crystal & system & method & remark & result \\
\hline
amorphous SiO$_2$ with 4.1 OH/nm² & band of the torsion of CH3 bonded to N (mixed with the skeletal bend at Si bonded to two C, N and O; skeletal bend at Si bonded to four O; 2 modes per cell) at the reacting site after the step O-H* + SiMe3(NMe2) → O-SiMe2(NMe2)* + CH4, 1.5 nm² cell & r2SCAN+rVV10 & such values missed their lab check in r2SCAN+rVV10; one small patch, and a learned potential made the glass; noisy force constants; the product may have lower forms; less sure, as it couples to atoms that were held & intensity-weighted centroid of the harmonic frequencies 329 cm^-1; ω$_{harm}$ (D in place of H) 265 cm^-1 \\
Si(110) with adsorbed H covering the rest of the surface & band of the rock of SiH2 bonded to C and Si (mixed with the motion of the slab's own bonds; one mode per cell) at the reacting site before the step SiH2CH3* → SiH* + CH4(g) (at two bonded surface atoms (Si-SiH2CH3 and Si-H)), 1.3 nm² cell & rev-vdW-DF2 & less sure, as it couples to atoms that were held & harmonic frequency 432 cm^-1 \\